DFT results

compound, space group, method, result
Na2TlLaCl6, R3, r²SCAN + spin-orbit coupling, valence-band spin splitting Δv 1 meV; conduction band spin-splitting energy 18 meV; k-linear conduction-band spin-splitting coefficient 0.11 eV Å
C4H8CdO6, P21/c, r²SCAN + spin-orbit coupling, valence-band spin splitting Δv 0.00 meV; valence-band spin-splitting constant 0.00 eV Å; conduction band spin-splitting energy 0.00 meV; k-linear conduction-band spin-splitting coefficient 0.00 eV Å
fergusonite lanthanum orthoniobate, "C2/c, monoclinic", r²SCAN + spin-orbit coupling, valence-band spin splitting Δv 0.00 meV; valence-band spin-splitting constant 0.00 eV Å; conduction band spin-splitting energy 0.00 meV; k-linear conduction-band spin-splitting coefficient 0.00 eV Å
C2H24Co2N22O8, "P-1, triclinic", r²SCAN + spin-orbit coupling, valence-band spin splitting Δv 0.00 meV; valence-band spin-splitting constant 0.00 eV Å; conduction band spin-splitting energy 0.00 meV; k-linear conduction-band spin-splitting coefficient 0.00 eV Å
Pb2Te2O7, "Cm, monoclinic", r²SCAN + spin-orbit coupling, valence-band spin splitting Δv 3 meV; conduction band spin-splitting energy 140 meV
Hf2Pd2GaBi, "I-42d, tetragonal", r²SCAN + spin-orbit coupling, valence-band spin splitting Δv 12 meV; valence-band spin-splitting constant 0.27 eV Å; conduction band spin-splitting energy 12 meV; k-linear conduction-band spin-splitting coefficient 0.29 eV Å
gold monosulfide, "C2/m, monoclinic", r²SCAN + spin-orbit coupling, valence-band spin splitting Δv 0.00 meV; valence-band spin-splitting constant 0.00 eV Å; conduction band spin-splitting energy 0.00 meV; k-linear conduction-band spin-splitting coefficient 0.00 eV Å
SbO(PO4), Fddd, r²SCAN + spin-orbit coupling, valence-band spin splitting Δv 0.00 meV; valence-band spin-splitting constant 0.00 eV Å; conduction band spin-splitting energy 0.00 meV; k-linear conduction-band spin-splitting coefficient 0.00 eV Å
Pd2SeBr2, "I41/amd, tetragonal", r²SCAN + spin-orbit coupling, valence-band spin splitting Δv 0.00 meV; valence-band spin-splitting constant 0.00 eV Å; conduction band spin-splitting energy 0.00 meV; k-linear conduction-band spin-splitting coefficient 0.00 eV Å
BaBe2(BO3)2, C2/c, r²SCAN + spin-orbit coupling, valence-band spin splitting Δv 0.00 meV; valence-band spin-splitting constant 0.00 eV Å; conduction band spin-splitting energy 0.00 meV; k-linear conduction-band spin-splitting coefficient 0.00 eV Å
LiMg2OsH7, "P63/mmc, hexagonal", r²SCAN + spin-orbit coupling, valence-band spin splitting Δv 0.00 meV; valence-band spin-splitting constant 0.00 eV Å; conduction band spin-splitting energy 0.00 meV; k-linear conduction-band spin-splitting coefficient 0.00 eV Å
SnGe2Se3, "P21/m, monoclinic", r²SCAN + spin-orbit coupling, valence-band spin splitting Δv 0.00 meV; valence-band spin-splitting constant 0.00 eV Å; conduction band spin-splitting energy 0.00 meV; k-linear conduction-band spin-splitting coefficient 0.00 eV Å
lithium trivanadate, "P21/m, monoclinic", r²SCAN + spin-orbit coupling, valence-band spin splitting Δv 0.00 meV; valence-band spin-splitting constant 0.00 eV Å; conduction band spin-splitting energy 0.00 meV; k-linear conduction-band spin-splitting coefficient 0.00 eV Å
CsBiZnTe3, "Cmcm, orthorhombic", r²SCAN + spin-orbit coupling, valence-band spin splitting Δv 0.00 meV; valence-band spin-splitting constant 0.00 eV Å; conduction band spin-splitting energy 0.00 meV; k-linear conduction-band spin-splitting coefficient 0.00 eV Å
YCuTe2, "Pnma, orthorhombic", r²SCAN + spin-orbit coupling, valence-band spin splitting Δv 0.00 meV; valence-band spin-splitting constant 0.00 eV Å; conduction band spin-splitting energy 0.00 meV; k-linear conduction-band spin-splitting coefficient 0.00 eV Å
KI2, "I4/mmm, tetragonal", r²SCAN + spin-orbit coupling, valence-band spin splitting Δv 0.00 meV; valence-band spin-splitting constant 0.00 eV Å; conduction band spin-splitting energy 0.00 meV; k-linear conduction-band spin-splitting coefficient 0.00 eV Å
TaCoGe, "F-43m, cubic", r²SCAN + spin-orbit coupling, valence-band spin splitting Δv 5 meV; valence-band spin-splitting constant 0.13 eV Å; conduction band spin-splitting energy 0.00 meV
NaLiCuH3, P21/m, r²SCAN + spin-orbit coupling, valence-band spin splitting Δv 0.00 meV; valence-band spin-splitting constant 0.00 eV Å; conduction band spin-splitting energy 0.00 meV; k-linear conduction-band spin-splitting coefficient 0.00 eV Å
Pb2CdO2Br2, "C2/m, monoclinic", r²SCAN + spin-orbit coupling, valence-band spin splitting Δv 0.00 meV; valence-band spin-splitting constant 0.00 eV Å; conduction band spin-splitting energy 0.00 meV; k-linear conduction-band spin-splitting coefficient 0.00 eV Å
Ca3USc2As6, "C2/m, monoclinic", r²SCAN + spin-orbit coupling, valence-band spin splitting Δv 0.00 meV; valence-band spin-splitting constant 0.00 eV Å; conduction band spin-splitting energy 0.00 meV; k-linear conduction-band spin-splitting coefficient 0.00 eV Å
RbLiHfSe3, Cmcm, r²SCAN + spin-orbit coupling, valence-band spin splitting Δv 0.00 meV; valence-band spin-splitting constant 0.00 eV Å; conduction band spin-splitting energy 0.00 meV; k-linear conduction-band spin-splitting coefficient 0.00 eV Å
TlBiP2Se6, "P21/c, monoclinic", r²SCAN + spin-orbit coupling, valence-band spin splitting Δv 0.00 meV; valence-band spin-splitting constant 0.00 eV Å; conduction band spin-splitting energy 0.00 meV; k-linear conduction-band spin-splitting coefficient 0.00 eV Å
Ti2GeO6, "P42/mnm, tetragonal", r²SCAN + spin-orbit coupling, valence-band spin splitting Δv 0.00 meV; valence-band spin-splitting constant 0.00 eV Å; conduction band spin-splitting energy 0.00 meV; k-linear conduction-band spin-splitting coefficient 0.00 eV Å
CsLi2NbS4, "I-42m, tetragonal", r²SCAN + spin-orbit coupling, valence-band spin splitting Δv 0.00 meV; valence-band spin-splitting constant 0.06 eV Å; conduction band spin-splitting energy 0.00 meV